Calculated properties

* AuAgIn [No. 107]: r²SCAN enthalpy of formation -0.13 eV atom⁻¹
* SrV3O8 [No. 12], (110) facet, 4.7 Å thick: rev-vdW-DF2+SOC ionization potential (IP) 5.78 eV
* Mg3Pd [No. 185], neutral oxygen at an interstitial site (O_i), 24-site supercell, μ_Mg at the Mg-rich limit: r2SCAN+D3(BJ)-ATM (remark: doubtful: it includes the strain energy of another functional's geometry) formation energy E_f -4.02 eV
* ZrIr2Zn [No. 225], (110) facet, 6.6 Å thick: GGA-PBEsol electron work function 4.56 eV
* SrPdP [P213]: PET-OMat-S (machine-learned potential) K_0 73 GPa
* Cs2LiAlCl6 [No. 164]: DFT-LDA (remark: doubtful: it includes the strain energy of another functional's geometry) enthalpy of formation -2.04 eV atom⁻¹
* Yb2OS2 [P21/c], (010) surface, 6.7 Å film: GAM (remark: 4f levels left out) electron affinity χ 3.60 eV
* ordered WS1.5Te0.5 [No. 10], 2D slab, layer count 1: TASK average electron effective mass 0.42 m0
* Pt2Pd5Al [Pbam]: r²SCAN near-Fermi-level density of states (DOS, window half-width ≈ 0.4 eV) 0.984 states/eV per atom
* NbVSe4 [No. 12]: rVV10 mean nearest-neighbour (NN) distance of niobium for a coordination number of 6 2.620 Å, mean nearest-neighbour (NN) distance of vanadium for a coordination number of 6 2.560 Å
* Y7Pt2Se2 [No. 44], (010) facet, 15.1 Å thick: r²SCAN average nearest-neighbour interatomic distance 2.847 Å, slab thickness between the outermost nuclei 13.99 Å, shortest interatomic contact 2.692 Å
* Mg2AgGaS4 [No. 121], (100) facet, 8.5 Å thick: HSE ionization potential (IP) 6.94 eV
* CdInGaO4 [No. 8], fluorine on the oxygen site (F_O) (next to 2 Cd, 1 Ga and 1 In), 1 out of 16: SevenNet-l3i5 (machine-learned potential) ΔE_sub -1.11 eV
* Y2FeAl5Ga [No. 107]: r²SCAN (remark: doubtful) atomic volume 18.4 A^3/atom
* Pb2CdSeTe2 [No. 164], neutral tellurium on the lead site (Te_Pb), 24-atom supercell, elemental reference states: HSE formation energy E_f 1.49 eV
* Sc8As4S3 [No. 12]: GGA-PBEsol near-Fermi-level density of states (DOS, window half-width ≈ 0.4 eV) 0.404 states/eV per atom